DFT results

GaInO4Zn (P2/m), Mn substituting for Ga (Mn(Ga)), cation-ordered structure, lowest-energy configuration for each charge state by DFT (r2SCAN) (remark: the supercell may bias an open shell's anisotropy; not checked against measurements) => lowest of the three principal elastic dipole components, charge -1, Fermi level pinned to the VBM (positive = lattice dilation) 2.0 eV, middle eigenvalue of the elastic dipole tensor, charge state -1, E_F at the valence band maximum (positive for lattice expansion) 5.4 eV, P_max(q = -1, E_F = E_VBM), largest eigenvalue of the elastic dipole tensor (positive = expansion) 8.6 eV